Formula; Symmetry; System; Functional; Remark; Result
alpha-Al₂O₃; R-3c, no. 167; C-Zr pair (C_Al–Zr_Al), charge +1, spin 1/2, about C3 symmetry, nucleus: Al with 6 O at 1.84 to 1.96 Å, 2.96 Å from the atom with the most spin, mean of 3 alike; DD-PBE0 on HSE06 geometries; this charge is never the stable one; "quadrupole coupling eQVzz/h of ²⁷Al 5.46 MHz; net spin on the atom (in its Voronoi cell) 0.003 electrons"
AlN; -; Ga-S pair (Ga_Al–S_N), charge 0, spin 1/2, about Cs symmetry, nucleus: Al with 4 N at 1.87 to 1.90 Å, 4.93 Å from the atom with the most spin, mean of 2 alike; HSE; -; "quadrupole coupling eQVzz/h of ²⁷Al 2.28 MHz; field-gradient asymmetry η 0.86; net spin on the atom (in its Voronoi cell) 0.009 electrons; net s spin on the atom (in its PAW sphere) 0.004 electrons; net p spin on the atom (in its PAW sphere) 0.003 electrons; net d spin on the atom (in its PAW sphere) 0.001 electrons"